First-principles data

SrCaAg2As2 [P-3m1, #164] by GGA-PBEsol => volume per atom 23 Å3/atom
NbMoWAl [P4/mmm, #123], 1:1 superlattice by r²SCAN => volume per atom 16 Å3/atom
TiRh4Cd2Al [P4/mmm] by MS-B86bl (remark: doubtful: it includes the strain energy of another functional's geometry) => heat of formation -0.6 eV per atom
CoRhIn4 [Pmmm], 2 + 2 superlattice by WC => D(E) averaged from about 0.4 eV below to about 0.4 eV above EF 0.594 states/eV per atom